Simulation summary

With TASK on r2SCAN geometries, we obtain for MgZnO2 in space group Pmc2₁ doped to 1.3×10²¹ cm⁻³ with Si on the Zn sublattice (6.25% of sites) (ordered-alloy model without spin-orbit coupling, periodic arrangement of neutral dopant atoms, undoped bulk r2SCAN cell dimensions) (remark: the same calculation in HSE06 missed its lab check) a calculated change in the band gap on doping (between the host-like band edges) of -0.236 eV.
Calculations on rutile GeO2 (P42/mnm) containing 2.2×10²¹ cm⁻³ substitutional Nb on Ge sites (6.25% site fraction) (neutral dopants on a regular lattice, r2SCAN cell of the dopant-free crystal, SOC off) with LAK on r2SCAN geometries (remark: not checked against measurements; other states lie between the host-like edges) yield a calculated change in the band gap on doping (between the host-like band edges) of 0.335 eV.
Calculations on hexagonal AlN (P63mc) with S substituting for 6.25% of the N atoms (3.0×10²¹ cm⁻³) (neutral dopants on a regular lattice, r2SCAN cell of the dopant-free crystal, SOC off) with HSE06 on r2SCAN geometries (remark: not checked against measurements; other states lie between the host-like edges) yield a calculated change in the band gap on doping (between the host-like band edges) of 0.015 eV and a calculated gap between the doped cell's filled and empty bands (at the sampled k-points) of 1.454 eV.
With r2SCAN, we obtain for MgZnO2 (space group 26, Pmc2₁) with an Ge concentration of 6.6×10²⁰ cm⁻³ on Mg sites (3.12% of them) (ordered-alloy model without spin-orbit coupling, periodic arrangement of neutral dopant atoms, undoped bulk r2SCAN cell dimensions) (remark: not checked against measurements; other states lie between the host-like edges) a calculated change in the band gap on doping (between the host-like band edges) of 0.246 eV.
With TASK on r2SCAN geometries, we obtain for N-substituted Si3Ge (P-4m2, 1.04% of Si atoms replaced, dopant density 3.8×10²⁰ cm⁻³) (ordered alloy, q = 0 dopants in a periodic supercell, 4 Si first neighbours, undoped-host r2SCAN lattice parameters, site symmetry C_s, scalar-relativistic) (remark: not checked against measurements; another form is close in energy, and other methods may prefer it; other states lie between the host-like edges) a calculated change in the band gap on doping (between the host-like band edges) of 0.022 eV.
With TASK on r2SCAN geometries, we obtain for GaAlAs2 (P-4m2) with O on 1.56% of the As sites (3.4×10²⁰ cm⁻³) (ordered alloy, periodic array of neutral dopants, at the undoped r2SCAN lattice, site symmetry mm2, no spin-orbit coupling) (remark: not checked against measurements; another form is close in energy, and other methods may prefer it; other states lie between the host-like edges) a calculated change in the band gap on doping (between the host-like band edges) of 0.064 eV.
Calculations on rutile GeO2 (P42/mnm) containing 7.5×10²⁰ cm⁻³ substitutional Sb on Ge sites (2.08% site fraction) (neutral dopants on a regular lattice, r2SCAN cell of the dopant-free crystal, SOC off) with TASK on r2SCAN geometries (remark: the same calculation in HSE06 missed its lab check) yield a calculated change in the band gap on doping (between the host-like band edges) of -0.058 eV.
With LAK on r2SCAN geometries, we obtain for anatase TiO2 (I41/amd) doped with H on 1.56% of the O sites (9.1×10²⁰ cm⁻³) (neutral dopants on a regular lattice, r2SCAN cell of the dopant-free crystal, SOC off) (remark: the same calculation in HSE06 missed its lab check) a calculated change in the band gap on doping (between the host-like band edges) of 0.083 eV.
Calculations on the F-43m phase of AlP with C-for-Al substitution at 6.25% of the Al positions (doping level 1.5×10²¹ cm⁻³) (neutral dopants on a regular lattice, r2SCAN cell of the dopant-free crystal, SOC off) with r2SCAN (remark: not checked against measurements) yield a calculated change in the band gap on doping (between the host-like band edges) of -0.066 eV.
Calculations on Mg-substituted InAlP2 (P-4m2, 3.12% of In atoms replaced, dopant density 3.4×10²⁰ cm⁻³) (ordered-alloy model without spin-orbit coupling, periodic arrangement of neutral dopant atoms, undoped bulk r2SCAN cell dimensions) with TASK on r2SCAN geometries (remark: the same calculation in HSE06 missed its lab check; the band edge that is followed isn't the host's outermost in this method) yield a calculated change in the band gap on doping (between the host-like band edges) of 0.002 eV.
With LAK on r2SCAN geometries, we obtain for arsenic-doped ZnTe (F-43m) with a dopant concentration of 5.6×10²⁰ atoms/cm³ (3.12% of the tellurium replaced) (neutral dopant repeated periodically, cell clamped at the dopant-free r2SCAN+rVV10 lattice, SO coupling ignored) (remark: the same calculation in HSE06 missed its lab check) a calculated change in the band gap on doping (between the host-like band edges) of -0.059 eV.
With LAK on r2SCAN geometries, we obtain for Al-doped Zn2SnO4 (P4122), 6.25% Al_Zn, 1.5×10²¹ cm⁻³ (neutral dopant in a periodic supercell, site coordinated by 6 O, undoped r2SCAN lattice parameters, site symmetry 2, without SOC) (remark: the same calculation in HSE06 missed its lab check) a calculated change in the band gap on doping (between the host-like band edges) of 0.001 eV.
Calculations on MgZnO2 (space group 26, Pmc2₁) with an Si concentration of 6.6×10²⁰ cm⁻³ on Zn sites (3.12% of them) (ordered-alloy model without spin-orbit coupling, periodic arrangement of neutral dopant atoms, undoped bulk r2SCAN cell dimensions) with TASK on r2SCAN geometries (remark: the same calculation in HSE06 missed its lab check) yield a calculated change in the band gap on doping (between the host-like band edges) of -0.165 eV.
With HSE06 on r2SCAN geometries, we obtain for MgZnO2 (Pmc21) with In on 12.5% of the Zn sites (2.6×10²¹ cm⁻³) (ordered alloy, periodic array of neutral dopants, at the undoped r2SCAN lattice, no spin-orbit coupling) (remark: this method missed its lab check) a calculated change in the band gap on doping (between the host-like band edges) of -0.546 eV.
Calculations on 2H-MoS2 (P63/mmc) with O on 2.08% of the S sites (7.7×10²⁰ cm⁻³) (bulk layered crystal, periodic array of neutral dopants, at the undoped r2SCAN+rVV10 lattice, no spin-orbit coupling) with TASK on r2SCAN+rVV10 geometries (remark: the same calculation in HSE06 missed its lab check; other states lie between the host-like edges; the band edge that is followed isn't the host's outermost in this method) yield a calculated change in the band gap on doping (between the host-like band edges) of 0.009 eV.
With HSE06 on r2SCAN geometries, we obtain for Mg-substituted GaAlAs2 (P-4m2, 6.25% of Ga atoms replaced, dopant density 6.8×10²⁰ cm⁻³) (ordered-alloy model without spin-orbit coupling, periodic arrangement of neutral dopant atoms, undoped bulk r2SCAN cell dimensions) (remark: this method missed its lab check) a calculated change in the band gap on doping (between the host-like band edges) of -0.005 eV.